{"compound": "hexagonal Al1 Au2 Ca1", "space_group": "P63/mmc", "method": "HSE06", "lowest optical phonon at the zone centre (negative if imaginary) [cm⁻¹]": 49.30}
{"compound": "R-Nb2O5", "system": "-1% [010] uniaxial strain", "method": "PBEsol", "lowest optical phonon at the zone centre (negative if imaginary) [cm⁻¹]": 117.6, "mean electronic relative permittivity": 5.230, "long-wavelength refractive index (mean over directions)": 2.287, "experiment": "unstrained Nb2O5 (B, C2/c): refractive index 2.64 (at 632.8 nm)"}
{"compound": "orthorhombic Sc3 Sn1 Te2", "space_group": "Immm", "method": "PET-OMAD-S (machine-learned potential)", "lowest optical phonon at the zone centre (negative if imaginary) [cm⁻¹]": 60.74}
{"compound": "Nb2Mo3", "space_group": "R-3m", "system": "at 6 GPa", "method": "r2SCAN", "lowest optical phonon at the zone centre (negative if imaginary) [cm⁻¹]": 207.0}